First-principles data

Hf3Ti3GeSi2 in P31m, Ta substituting for Hf, 1 in 9
functional: r²SCAN+SOC
N(E) within ~0.4 eV of E_F: 0.522 states/eV per atom

InAl3P2As2 in Pm, neutral P interstitial, 32-atom cell, from the pure elements
functional: MS0
remark: doubtful: it includes the strain energy of another functional's geometry
defect formation energy: 2.87 eV

MgZr3Sc3Sn in Pm
functional: PET-OMat-S (machine-learned potential)
polycrystalline transverse sound velocity: 2.821 km s⁻¹
Debye temperature from elastic constants: 329.8 K

Ga2PtIrBa in P4/nmm, No. 129
functional: r²SCAN-L
N(E) within ~0.2 eV of E_F: 0.446 states/eV per atom

K2ZnBr4 in P21/m, Cu substituting for Zn, 12.5% Cu
functional: PBEsol
total spin moment per cell: 1 Bohr magnetons
largest local spin magnetic moment μ_spin: 0.419 Bohr magnetons

Ag4LaCa2Ba in R-3m, No. 166, Sr_{Ba}, substitution level 1/4
functional: r2SCAN
energy of substitution: -0.11 eV

Mo3WS2Te6 in Cm, No. 8, v_{S}⁰ (next to 3 Mo), 24-atom supercell
functional: r²SCAN+rVV10
calculated energy of the lowest unoccupied state relative to the highest occupied state: 0.023 eV

InLa4Te3 in I4/mmm, No. 139, v_{Te}⁰ (site 1 of 2), 32-atom supercell
functional: HSE06
N(E) within ~0.4 eV of E_F: 0.414 states/eV per atom

Ag2BaSiSe2Te2 in C2, No. 5
functional: TASK
directional harmonic mean hole mass ⟨1/m_h*⟩⁻¹: 0.399 m0

cubic hafnium(IV) nitride in I-43d, No. 220, Mn_{Hf}, substitution level 1/12
functional: PBEsol
remark: doubtful: the moment doesn't fit the electron count, so bands are partly filled on this k-mesh
calculated energy of the lowest unoccupied state relative to the highest occupied state: 0.000 eV

CaBi2O4 in C2/m, (001) surface, 12.2 Å film
functional: vdW-DF-C09
conduction band minimum below the vacuum level: 3.82 eV

Al2In2N3P in Pm, No. 6, In_{P}⁰, vs. pure elements, 32 atoms/cell
functional: OFR2
remark: doubtful: it includes the strain energy of another functional's geometry
defect formation energy: 1.26 eV